free-standing Hf0.5Zr0.5O2 slab (parent phase: monoclinic P21/c, orientation: (100), cation layers: 6), Hf and Zr occupying alternate planes, +1.5% equibiaxial strain, adsorbate-free | HSE06 on r²SCAN+rVV10 geometries (remark: not checked against measurements; the k-mesh can miss a band edge) | ionisation energy (mean of both faces): 8.26 eV | electron affinity (mean of both faces): 3.30 eV | calculated band gap (counting any surface states): 4.96 eV
T-phase (P42/nmc) HfO2 (101) film with 5 layers of metal ions and vacuum on both sides, 4 oxygen per 45 Å² of each face exchanged for 2 fluorine apiece, indices for lattice parameters 3.6, 3.6 and 5.2 Å | r²SCAN+rVV10 (remark: not checked against measurements; it may have no barrier to the lower form; only metastable; the k-mesh can miss a band edge) | ionisation energy (mean of both faces): 9.74 eV | electron affinity (mean of both faces): 4.45 eV | calculated band gap (counting any surface states): 5.29 eV